With r2SCAN meta-GGA, we obtain for Hf4GaC2Se (space group P-6m2, no. 187) an electric field gradient Vzz at Ga of -17.3 ×10²¹ V/m², an EFG asymmetry parameter η at the Ga site of 0.00, a modulus of the gallium nuclear quadrupole coupling e²Qq/h of 71.5 MHz, a max. NQR freq. (Ga) of 35.8 MHz, an electric field gradient Vzz at C of 0.26 ×10²¹ V/m² and an EFG asymmetry parameter η at the C site of 0.00.